Calculated properties

second transition structure along the aqueous pathway for H3O⁺-assisted Y–O scission by HF in Y2O3 modeled as an YCl2(H2O)-OY(OH)2(H2O) cluster, 3 further explicit waters, etchant at 1 mol/L, its parts already together, a path on which the metal first binds the new group; at this point: Y-O breaks / ωB97M-V/SMD//B3LYP-D4 / WBI of the Y–O bond to the leaving group: 0.10